compound & case & method & remark & result \\
\hline
an adlayer of CH3O on Mo/Si-terminated tetragonal MoSi2(110) & 1.25 nm² cell & RPBE//rev-vdW-DF2 & not checked against measurements; the surface itself rearranges; at best metastable in rev-vdW-DF2; may be far too high, as forms that rebuild the surface were set aside & mean formation energy per adsorbate (11.2 per nm², against CH4(g), H2O(g) and H2(g)) 1.85 eV; mean formation energy per adsorbate (12.8 per nm², against CH4(g), H2O(g) and H2(g)) 2.54 eV \\
an adlayer of atomic F on Si-terminated C54-TiSi2(111) & 1.36 nm² cell & rev-vdW-DF2 & not checked against measurements; the surface itself rearranges & mean formation energy per adsorbate (4.4 per nm², against F2(g)) -3.98 eV; mean formation energy per adsorbate (6.6 per nm², against F2(g)) -3.95 eV; mean formation energy per adsorbate (8.8 per nm², against F2(g)) -3.96 eV \\
an adlayer of HCOO on Mo(321) & 1.11 nm² cell & r2SCAN+rVV10//rev-vdW-DF2 & at best metastable in rev-vdW-DF2; a forced packing, past saturation & mean formation energy per adsorbate (13.5 per nm², against H2O(g), CH4(g) and H2(g)) 1.31 eV \\